{"formula": "CsRb2Na3P2", "sg": "P3m1", "xc": "LAK", "E_form [eV atom⁻¹]": -0.34}
{"formula": "NaBrF₂", "sg": "I4̄m2", "xc": "r2SCAN", "E_form [eV atom⁻¹]": -1.73}
{"formula": "K₄MgZnSn₂", "sg": "C2/m", "xc": "r2SCAN", "E_form [eV atom⁻¹]": -0.25}
{"formula": "MoO2Br2", "sg": "Cc", "xc": "vdW-DF3-opt2", "E_form [eV atom⁻¹]": -1.38, "measured": "MoO2Br2 (phase not stated): formation enthalpy -636 kJ/mol, or -1.32 eV/atom"}